When Ho2CuSb4 (C2/m, #12) is calculated with r2SCAN+rVV10, the free-carrier plasma frequency along the direction where it is highest is 5.31 eV and the plasma frequency anisotropy (ω_p,max − ω_p,min) is 4.05 eV.
We ran DFT-r2SCAN on LiRe2 (P63/mmc, #194) and found that its average volume per atom is 15 Å³ per atom.